We ran rev-vdW-DF2 on Ti(CH3CH(CH3)O)3(CH3C(CH3)O) adsorbed on Si/Ti-terminated Ti5Si3(0001) (remark: the program warned about an electronic state) and found that its Ti-C bond length within the adsorbate is 2.13 Å.